First-principles data

A surface Ti atom (bonded to 6 O, and to O of the adsorbate; 1.4 Å below the adsorbate-free surface's top heavy atom) beside adsorbed atomic O on bare anatase TiO2(101) (coverage 0.86 per nm²) was studied in r2SCAN ΔSCF on r2SCAN+rVV10 geometries (remark: less sure for a transition metal in a compound), where its Ti 2p3/2 BE shift from the substrate signal equals 0.19 eV, its Ti 2p3/2 CLS in the initial-state approximation, relative to the substrate peak equals 0.14 eV and its final-state (screening) contribution to the Ti 2p3/2 binding energy shift from the substrate line equals 0.05 eV.
The N_{O}-Zn_{Sn} complex in cassiterite (SnO2) (charge -2, spin 1/2, about C2v symmetry, nucleus: Zn with 1 N at 2.06 Å and 5 O at 2.06 to 2.14 Å, part of the defect, 2.06 Å from the atom with the most spin) was studied in DFT-HSE06 (remark: the isotropic part lacks core polarization), where its ⁶⁷Zn Fermi contact parameter a equals -18.8 MHz and its ⁶⁷Zn anisotropic hyperfine constant b (A∥ = a + 2b) equals -0.73 MHz.
Within DFT-HSE06, the Hf_{Si}-Mg_{Si} complex in alpha-quartz SiO2 (charge -1, spin 1/2, about C1 symmetry, nucleus: Mg with 4 O at 1.83 to 2.03 Å, part of the defect, 2.03 Å from the atom with the most spin) (remark: HSE06, which gave the structure, may spread the hole too far; the isotropic part lacks core polarization) is found to have a principal value of A(²⁵Mg) with the lowest magnitude of 3.01 MHz, an intermediate-magnitude principal value of the ²⁵Mg hyperfine tensor of 3.73 MHz and a largest-magnitude principal value of the ²⁵Mg hyperfine tensor of 3.89 MHz.
acetylacetone (enol) adsorbed on AlN(10-10), with one NH2 on each top Al and one H on each top N (coverage 1.08 per nm², intact) was studied in r2SCAN+rVV10 (remark: not checked against measurements; at best metastable, as a reacted form is lower in r2SCAN+rVV10), where its adsorbate binding energy E_b (more negative = stronger binding) equals -0.55 eV.
The Nb_{Zr}-F_{i} complex in baddeleyite (ZrO2) (charge -2, spin 1, about C1 symmetry, nucleus: O with 2 Zr at 2.01 to 2.03 Å and 1 Nb at 2.10 Å, 2.1 Å from the atom with the most spin) was studied in PBEsol on HSE06 geometries (remark: the sign means little, as η is near 1), where its electric quadrupole interaction constant eQV_zz/h of O-17 equals 1.74 MHz.
Within HSE06 ΔSCF on r2SCAN geometries, the O atom (of those within 4 Å) whose 1s level changes most at an O vacancy holding one H (charge -1; with two electrons trapped on metals) in a-InGaZnO4 at a low density of 4.75 g/cm³ (remark: not checked against measurements; a learned potential made the glass; most sites may ionize in a larger cell; some sites aren't minima in HSE06; some sites include a lasting rearrangement of the glass; most sites are probably less stable than at charge +1) is found to have a site-to-site variation (1σ) in the O 1s core-level shift across 26 sites of 0.42 eV.
The band of the antisymmetric N-C stretch of CH3 bonded to N (mixed with the bend of OH bonded to two Al; rock of CH3 bonded to N; one mode per cell) at the reacting site before the step O-H* + O-SiMe2(NMe2)* → (O)2SiMe2* + HNMe2 (earlier: SiMe2(NMe2)2 binds at O-H and loses NMe2 as HNMe2) on hydroxylated α-Al2O3(0001), with 15.3 bridging OH per nm² (1.4 nm² cell) was studied in rev-vdW-DF2, where its average length of the bonds undergoing the stretching vibration equals 1.461 Å.
the reaction (CH3)2NNH2* → CH3N(CH2)NH2* + H* on Ru(0001) precovered with 9.8 O per nm² (1.02 nm² cell) was studied in harmonic transition-state theory on rev-vdW-DF2 (remark: this method missed its lab check on clean surfaces' barriers; may be too fast, as any rise to the separated fragments isn't counted), where its base-10 logarithm of the forward reaction rate constant in s⁻¹ at 200 °C equals 3.2, its base-10 logarithm of the forward reaction rate constant in s⁻¹ at 300 °C equals 5.0 and its base-10 logarithm of the forward reaction rate constant in s⁻¹ at 400 °C equals 6.3.